First-principles data

Compound, System, Method, Remark, Result
"OH-covered m-HfO2(-111) (terminal hydroxyls: 2.3 nm⁻², bridging hydroxyls: 2.3 nm⁻²)", "tetrakis(dimethylamido)hafnium adsorbed on a full inhibitor layer of (dimethylamino)trimethylsilane (bound by SiMe3(NMe2) + H* → SiC3H9* + C2H7N; 3.1 per nm²), 1.31 nm² cell", HSE06-D3(BJ)//r²SCAN+rVV10, not checked against measurements, "adsorption energy of the intact molecule, negative when bound -0.75 eV"
clean Ru(0001), "reaction [C6H5N]H* + Rh(acac)3 → [C6H5N]Rh(acac)2* + Hacac (Rh(acac)3 = tris(acetylacetonato)rhodium) at a full inhibitor layer of aniline (bound by aniline → C6H6N* + ½ H2; 1.9 per nm²), 1.57 nm² cell, gas at 10 Pa", transition-state theory on r²SCAN+rVV10, not checked against measurements; the top may be a constrained point on the way into the layer; with estimated vibrations, "base-10 logarithm of the per-site net rate in s⁻¹ at 150 °C, assuming no competing reactions -9.5; base-10 logarithm of the per-site net rate in s⁻¹ at 250 °C, assuming no competing reactions -8.8; base-10 logarithm of the per-site net rate in s⁻¹ at 350 °C, assuming no competing reactions -8.3"
amorphous SiO2 with 4.1 OH per nm², "reaction [C8H17O3P]H* + HfCl4 → [C8H17O3P]HfCl3* + HCl at a full inhibitor layer of octylphosphonic acid (bound by OctPO3H2 + OH* → PC8H18O3* + H2O; 4.1 per nm²), 1.45 nm² cell", rev-vdW-DF2//r²SCAN+rVV10, "not checked against measurements; a higher saddle may lie on the way; from a constrained structure, not a true saddle; one patch of a glass that a learned potential made; the slab has a lower form; the top may be a constrained point on the way into the layer", transition-state energy relative to the separated reactants 0.21 eV
bare TiN(100), "Mo(CO)6 adsorbed on a full inhibitor layer of 1,3-dimethylimidazol-2-ylidene (bound by IMe → C5H7N2* + ½ H2; 3.4 per nm²), less one molecule per cell,, 1.78 nm² cell", transition-state theory on rev-vdW-DF2//r²SCAN+rVV10, not checked against measurements; with estimated vibrations, "Arrhenius activation energy E_a,des for desorption of the intact molecule, T = 250 °C 0.75 eV; log10 of the molecular desorption rate constant in s⁻¹ at 150 °C 10.0; log10 of the molecular desorption rate constant in s⁻¹ at 250 °C 11.7; log10 of the molecular desorption rate constant in s⁻¹ at 350 °C 12.8"
bare Cu(100), "reaction HfCl4 → HfCl3* + Cl* at a full inhibitor layer of butanethiol (bound by BuSH → C4H9S* + ½ H2; 5.9 per nm²), 1.01 nm² cell", r²SCAN+rVV10, "not checked against measurements; an inhibitor lifts off the surface, over an unknown barrier; includes a rearrangement of the surface; the inhibitors move aside, over an unknown barrier", "transition-state energy relative to the separated reactants 1.37 eV; activation barrier relative to the adsorbed state 1.72 eV; ΔE‡ shift of the TS level by the inhibitor (inhibited − uninhibited, best site on each) 2.73 eV"
clean W(110), "reaction C2H5S* → C2H5* + S* at a full inhibitor layer of ethanethiol (bound by EtSH → C2H5S* + ½ H2; 6.1 per nm²), 1.48 nm² cell", transition-state theory on r²SCAN+rVV10, "this method missed its lab check on layers' densities and losses; other bonds change too; the loss may only thin the layer; the product can fall back, so it assumes a further step that takes 1 s; the products may lie far above their lowest places; with estimated vibrations", "base-10 logarithm of the per-site net rate in s⁻¹ at 150 °C, assuming no competing reactions 5.4"